First-principles data

Formula & Space group & Case & Method & Remark & Result \\
\hline
LiO$_3$Ta & R3c & (01-12) cleavage through a layer of interstitial H, LiNbO3-type structure, 7.12 H per nm² or 2 per primitive cell of the plane, neutral cell, cut between atomic planes 1.03 Å apart, with Li outermost on one side and O on the other & HSE06 on r2SCAN geometries & not checked against measurements; may depend on the slab's thickness & change in relaxed work of separation per H atom (bulk-to-surface segregation energy, negative if embrittling) -1.17 eV; relative shift of the relaxed separation work from the pure-crystal value -68.6 %; relaxed work of separation W$_{sep}$ (both surfaces combined) 0.610 J/m^2 \\
Ir & Fm-3m & (100) cleavage through a layer of interstitial H, 27.08 H per nm² or 2 per primitive cell of the plane, neutral cell, cut between atomic planes 1.92 Å apart & RPBE on rescaled r2SCAN geometries & the guests by themselves already part the crystal & change in relaxed work of separation per H atom (bulk-to-surface segregation energy, negative if embrittling) -1.29 eV; relative shift of the relaxed separation work from the pure-crystal value -102.3 % \\
MoSi$_2$ & I4/mmm & (001) cleavage through a layer of interstitial H, C11b structure, 2.44 H per nm² or 1 per 4 primitive cells of the plane, neutral cell, cut between atomic planes 1.33 Å apart, with Si outermost on both sides & r2SCAN+rVV10 on r2SCAN geometries & not checked against measurements & change in relaxed work of separation per H atom (bulk-to-surface segregation energy, negative if embrittling) -1.87 eV; relative shift of the relaxed separation work from the pure-crystal value -13.4 %; relaxed work of separation W$_{sep}$ (both surfaces combined) 4.74 J/m^2 \\